First-principles data

- CoPdAs6 [C2/m], P substituting for As (site 3 of 4), 1 in 24: DFT (r2SCAN) lattice constant a 11.83 Å, lattice constant b 8.416 Å, lattice constant c 8.436 Å, mean distance from the doped site to its 4 nearest neighbours 2.398 Å, change in volume per atom -0.702 %
- monoclinic AgCdGaTe3 [Cm]: hybrid DFT (HSE06) lattice constant a 14.93 Å, lattice constant b 4.470 Å, lattice constant c 6.471 Å, density 5.739 g/cm³, mean distance to the nearest neighbour 2.683 Å, β of the conventional cell 115.7 °
- rhombohedral LaGaO3 [R-3c]: DFT (r2SCAN) lattice constant a 5.531 Å, lattice constant c 13.35 Å; vs experiment: a = 5.543, c = 13.437 Å (trigonal)
- MnRhPt6 [I4/mmm], Ni substituting for Rh, 1 in 4: DFT-PBEsol lattice constant a 5.481 Å, lattice constant c 7.736 Å, mean distance from the doped site to its 12 nearest neighbours 2.720 Å, change in volume per atom -0.597 %
- tetragonal RhPtCu4 [P4/mmm]: DFT (r2SCAN) lattice constant a 2.735 Å, lattice constant c 10.10 Å, density 12.13 g/cm³, mean distance to the nearest neighbour 2.524 Å, shortest distance between two atoms 2.483 Å
- V4WRu [Cmmm]: DFT (r2SCAN) lattice constant a 4.245 Å, lattice constant b 9.042 Å, lattice constant c 4.248 Å, density 9.954 g/cm³, mean distance to the nearest neighbour 2.597 Å, shortest distance between two atoms 2.589 Å
- rhombohedral Li2TaNbO6 [R3], Ti-on-Ta substitution, 1 in 4: DFT-PBEsol lattice constant a 5.127 Å, lattice constant c 13.79 Å, mean distance from the doped site to its 6 nearest neighbours 1.972 Å, change in volume per atom -0.455 %
- monoclinic Pb6Se5 [C2/m], In-on-Pb substitution (site 2 of 2), 1 in 18: DFT (r2SCAN) (remark: doubtful: the cells may differ in a second way, such as a distortion that only some of them made, so their differences needn't come from the stated change) lattice constant a 7.423 Å, lattice constant b 12.91 Å, lattice constant c 7.496 Å, mean distance from the doped site to its 5 nearest neighbours 3.193 Å, change in volume per atom 0.600 %
- hexagonal HfCu2 [P6/mmm]: DFT (r2SCAN) lattice constant a 4.235 Å, lattice constant c 2.855 Å
- TaPd5Al [P4/mmm]: DFT (r2SCAN) lattice constant a 3.985 Å, lattice constant c 6.865 Å
- orthorhombic ordered Sn0.375Si0.625 [Fmm2]: DFT (r2SCAN) lattice constant a 8.224 Å, lattice constant b 8.307 Å, lattice constant c 11.75 Å
- orthorhombic BaAu2GeTe4 [I222], Si-on-Ge substitution, 1 in 4: DFT (r2SCAN) lattice constant a 7.229 Å, lattice constant b 8.486 Å, lattice constant c 8.882 Å, mean distance from the doped site to its 4 nearest neighbours 2.541 Å, change in volume per atom -0.346 %
- MgTiGa2 [P4/mmm], Cd substituting for Mg, 1 in 8: DFT (r2SCAN) lattice constant a 4.086 Å, lattice constant c 3.894 Å, mean distance from the doped site to its 12 nearest neighbours 2.860 Å, change in volume per atom 0.463 %
- tetragonal Ba3Ru2O7 [I4/mmm]: DFT (r2SCAN) lattice constant a 4.034 Å, lattice constant c 21.23 Å
- tetragonal LaPt2Zn2 [I4/mmm], Ga-on-Zn substitution, 25% Ga: DFT (r2SCAN) lattice constant a 4.085 Å, mean distance from the doped site to its 8 nearest neighbours 2.717 Å, change in volume per atom 0.557 %
- tetragonal ordered Ba2.5Ca0.5Mg2 [P4/mmm]: DFT (r2SCAN) lattice constant a 4.396 Å, lattice constant c 23.05 Å, density 3.071 g/cm³, mean distance to the nearest neighbour 3.822 Å, shortest distance between two atoms 3.757 Å